Computed values

Compound, System, Theory, Mean d_C-Ru at the adsorbate-surface interface [Å], Mean d_N-Ru at the adsorbate-surface interface [Å], Mean Bader charge of the largest adsorbed fragment of a molecule [e], "Supercell dipole moment change from the uninhibited surface, positive when the positive end points to the vacuum [e Å]"
Ru(0001) (clean surface), "inhibitor layer of pentanenitrile (bound by BuCN → C5H8N* + ½ H2), lateral cell area 1.57 nm², 0.6 molecules per square nanometre", r2SCAN+rVV10, 2.20, 2.08, -1.05, 0.53